Computed values

Q: What does r2SCAN ΔSCF on r2SCAN+rVV10 geometries give for an I atom (bonded to Hf, and to 2 Co of the surface; one of 3 alike) of intact adsorbed HfI4 on pristine cobalt (0001) substrate (surface concentration Γ = 1.19 nm⁻²) (remark: its lab check passed, but had no case like this)?
A: The core-level I 3d5/2 binding energy (from the Fermi level, calibrated to one measured line) is 619.99 eV.